Within PET-OMat-S (machine-learned potential), CoGa3Hf3Zn2 (space group P-6) (remark: doubtful: the cell and its end members may not have kept one structure) is found to have an enthalpy of mixing ΔH_mix from the P-62m end members HfCoGa and HfZnGa of -2.298 meV per atom.